Simulation summary

Formula, Space group, Functional, Result, lab value
Sn2O3 (tin sesquioxide), "R-3, no. 148", r2SCAN+rVV10, density 5.64 g cm⁻³; signed distance to the hull of all other phases (positive above) 85 meV per atom; cohesive energy (E_coh) 4.77 eV per atom, -
α-bismuth triselenide, -, r2SCAN+rVV10, density 7.48 g cm⁻³; cohesive energy (E_coh) 3.08 eV per atom, "density 7.51 g/cm³ (tetradymite), cohesive energy 2.62 eV per atom (heats of formation)"
Ba4Fe4O11, "I4/mmm, no. 139", r2SCAN meta-GGA, density 6.28 g cm⁻³; signed distance to the hull of all other phases (positive above) 23 meV per atom; cohesive energy (E_coh) 5.33 eV per atom, -
Cs3AgZnGaSb3, "P-6, no. 174", r2SCAN+rVV10, density 5.12 g cm⁻³; signed distance to the hull of all other phases (positive above) 21 meV per atom; cohesive energy (E_coh) 2.54 eV per atom, -